First-principles data

Task: estimate the DFT (r2SCAN) result for PdSn(BO3)2 [P-1].
Answer: elastic constant (C45) 5.1 GPa, elastic constant (C46) -9.0 GPa and elastic constant (C56) -41.2 GPa